Simulation summary

## InCsCl2 (C2/m, no. 12)
DFT-HSE06 results
calculated direct gap Eg^dir: 3.43 eV
calculated E_gap with SO coupling: 3.39 eV

## GdCl3 (P63/m)
DFT-HSE06 results
calculated direct gap Eg^dir: 5.30 eV

## WYN3 (C2/m, no. 12)
DFT-HSE06 results
calculated direct gap Eg^dir: 1.58 eV
calculated E_gap with SO coupling: 1.39 eV
calculated Eg^dir (with SOC): 1.57 eV

## LiGeF5 (C2/c)
DFT-HSE06 results
calculated direct gap Eg^dir: 8.10 eV
calculated E_gap with SO coupling: 8.10 eV

## Mn7SbP12O48 (P1, no. 1)
DFT-HSE06 results
calculated direct gap Eg^dir: 0.30 eV

## KTlBa2F8 (P2/m)
DFT-HSE06 results
calculated direct gap Eg^dir: 4.75 eV
calculated E_gap with SO coupling: 4.75 eV
calculated Eg^dir (with SOC): 4.77 eV

## Sr2ZrTiO6 (Fm-3m)
DFT-r2SCAN results
calculated direct gap Eg^dir: 2.91 eV

## PdCuBr4 (C2/m, no. 12)
DFT-HSE06 results
calculated direct gap Eg^dir: 1.97 eV